DFT results

| compound | space group | case | functional | remark | result |
|---|---|---|---|---|---|
| hafnium disulfide (HfS$_{2}$) | P$\bar{3}$m1, no. 164 | 1T phase, [10$\bar{1}$0] uniaxial tensile loading, remaining stresses relaxed to zero | r2SCAN+rVV10 | past the first instability in r2SCAN+rVV10 | true stress at 15% elongation 15.8 GPa; true stress at 17.5% elongation 17.1 GPa; true stress at 20% elongation 17.8 GPa; true stress at 22.5% elongation 18.1 GPa; true stress at 25% elongation 18.0 GPa; true stress at 27.5% elongation 17.5 GPa |
| silicon carbide (SiC) | P6$_{3}$mc, no. 186 | 6H phase, stretched in the [2$\bar{1}$$\bar{1}$0] direction, transverse and shear stresses relaxed | RPBE | - | true stress at 30% elongation 52.5 GPa; true stress at 32.5% elongation 52.2 GPa; true stress at 35% elongation 51.5 GPa; true stress at 37.5% elongation 50.4 GPa |